Calculated properties

formula, functional, "dTS(Mo-O), breaking bond [Å]", modulus of the imaginary harmonic frequency of the transition structure on a rigid slab [cm^-1], net Bader charge of the adsorbate at the transition state [e], zero-point energy contribution to the forward activation barrier [eV]
MoOCl2* dissociation to MoCl2* + O* at the (111) surface of molybdenum, rev-vdW-DF2, 3.52, 79, -1.58, -0.02